DFT results

magnesium beryllium sulfide Mg3BeS4 (R-3m) | optPBE-vdW (remark: without LO-TO splitting) | highest optical phonon frequency at Γ: 452 cm^-1